Calculated properties

Within PBE0-D3(BJ)//ωB97X-D3(BJ), the gas-phase ion-pair formation e⁻ + Si(nPr)(OMe)2 → Si(nPr)(OMe)⁺ + OCH3⁻ + e⁻ (remark: not checked against measurements) is found to have a thermochemical threshold energy at 0 K of 9.39 eV.

Within r2SCAN, Ni at the Rh(111)/TiN(111) coincidence interface with Ti-terminated TiN (solute at the most compressed of the Rh sites, 1.00 nm² of interface per solute, matching 16:13 surface unit cells, rotated 13.9°, TiN at -0.4% and -0.4% strain) (remark: not checked against measurements; an idealized interface, with no sites tried inside the TiN) is found to have a segregation energy from a substitutional site in bulk Rh (negative if bound) of -0.12 eV.

Within r2SCAN-D4/SMD//B3LYP-D4, the aqueous cleavage of the Sb-O bond of Sb(OH)2-OSb(OH)2 (a cluster model of the native oxide of a III-V compound of Sb) by HF (3 additional explicit water molecules, 1 M etchant, associative mechanism, second alternative to the lowest pathway found) (remark: this method missed its lab check; rough, as a constrained structure stands in for a saddle) is found to have a Gibbs energy barrier at 25 °C (largest rise from the reactants or any minimum reached first) of 38.3 kJ/mol.

orthorhombic Nb2C (niobium hemicarbide) (Pnma, #62) was studied in rev-vdW-DF2 (remark: not checked against measurements), where its harmonic enthalpy of formation at 298 K equals -0.561 eV/atom.